DFT results

SrGaGe (space group P3m1, No. 156)
functional: r²SCAN
mass density: 5.10 g/cm^3
energy relative to competing phases: 13 meV per atom
E_coh per atom: 3.46 eV/atom
electronic DOS g(E_F): 0.38 per eV per atom

NaLaSn2Se4 (space group Fmm2)
functional: r²SCAN
mass density: 5.32 g/cm^3
energy relative to competing phases: 22 meV per atom
E_coh per atom: 3.92 eV/atom